Crystal, Space group, Case, Theory, Remark, Result
monoclinic WMoS2Te2, "P2_1/m, #11", "scandium dopant on a molybdenum site (Sc_Mo), site fraction 1/4", rVV10, -, density of states within about 0.4 eV of the Fermi level 0.417 states/eV per atom
AlB2, P6/mmm, "O substituting for B, 3.12% O", vdW-DF2, -, density of states within about 0.4 eV of the Fermi level 0.132 states/eV per atom
MgLaAu2Zn2, C2/m, -, r2SCAN, -, density of states within about 0.4 eV of the Fermi level 0.552 states/eV per atom; shear modulus (Hill average) 16.59 GPa; Young's modulus (Hill average) 46.72 GPa; Poisson's ratio (Hill average) 0.408; longitudinal speed of sound in a polycrystal 3.389 km/s; transverse speed of sound in a polycrystal 1.335 km/s
cubic Rb2NaHgF6, "Fm-3m, #225", "silver dopant on a mercury site (Ag_Hg), site fraction 1/4", r2SCAN, "doubtful: the average over energy may be far from the value at the Fermi level itself, and can even change the other way", density of states within about 0.4 eV of the Fermi level 0.498 states/eV per atom